Computed values

tetragonal intermetallic Hf2CrIn (space group P4/mmm, #123), neutral vacant Cr site, 32-atom cell
functional: PBEsol
density of states within about 0.4 eV of the Fermi level: 0.775 states/eV per atom

Ir2Cu3Al3 (space group P3m1)
functional: SevenNet-0 (machine-learned potential)
elastic constant C44: 18.29 GPa
Poisson's ratio (Hill average): 0.387
longitudinal speed of sound in a polycrystal: 4.043 km/s
transverse speed of sound in a polycrystal: 1.735 km/s
elastic Debye temperature: 238.9 K

tetragonal intermetallic Mg2ScZn (110) surface (space group P4mm, #99), 4.4 Å film
functional: vdW-DF
work function: 2.71 eV

Mg2GeSe4 (space group I-42m)
functional: TASK
calculated widest gap near the Fermi level: 3.004 eV
calculated gap between filled and empty levels: 3.004 eV
measured: Mg2GeSe4 (orthorhombic, Pnma): band gap 2.02 eV (single crystal)

wurtsalt ZnZrN2 (space group P3m1), (11-20) surface, 6.5 Å film
functional: HSE06
electron affinity: 1.67 eV

trigonal titanium aluminum oxide Ti6Al2O (10-10) surface (space group P-3m1, #164), 9.9 Å film
functional: PBEsol
surface energy: 2.09 J/m2

monoclinic lead cadmium tin telluride PbCd3SnTe5 (space group Cm, #8)
functional: PBEsol
energy of formation: -0.29 eV/atom

monoclinic K3BAs2 (110) surface (space group C2/c, #15), 19.0 Å film
functional: LDA
calculated smallest direct gap: 1.247 eV